Simulation summary

Tl4O3, nanosheet, ε_biax = +2% in plane by vdW-DF-cx => conduction band minimum below the vacuum level 3.5 eV
InSbTe3, nanosheet, uniaxial strain εxx = +1%, x ∥ shortest lattice vector by DFT (PBEsol) (remark: doubtful) => conduction band minimum below the vacuum level 4.5 eV
Hf3Se5S, nanosheet, ε_biax = +0.8% in plane by DFT (PBE) => conduction band minimum below the vacuum level 4.9 eV
AsI3, nanosheet by DFT (PBEsol) => conduction band minimum below the vacuum level 3.9 eV